Compound	Space group	Theory	Remark	Calculated electronic band gap [eV]
CrRhCl6	C2, monoclinic	DFT-HSE06	-	3.33
InRuF6	R-3	DFT-HSE06	-	2.76
K2SrI2Cl2	I4/mmm	DFT-HSE06	-	4.76
VN3S2Cl2	P-1, triclinic	r2SCAN+rVV10	-	0.91
Cs4CuGe2O7	P-1, triclinic	r2SCAN+U	-	2.24
SrCoF6	C2/m, monoclinic	DFT-HSE06	-	3.66
SrMg2MoN4	Pmn21, orthorhombic	DFT-HSE06	-	3.97
Tl2MnGeBr6	R-3	DFT-HSE06	-	3.06
Ag3Br2Cl4	C2/m, monoclinic	DFT-HSE06	-	1.14
Cs4YI7	C2/m, monoclinic	r2SCAN+rVV10	-	2.82
CuBeGaSe3	Cm	DFT-HSE06	-	1.79
SrCa2IrO6	P21/c, monoclinic	DFT-HSE06	-	2.21
Li2B2S5	Cmcm, orthorhombic	DFT-HSE06	-	3.42
SbH3C2O4F6	Cc, monoclinic	DFT-HSE06	-	5.27
Cu2Ti3W(PO4)6	P1, triclinic	DFT-HSE06	-	1.48
K3SmF6	P21/c, monoclinic	DFT-HSE06	4f levels left out	8.62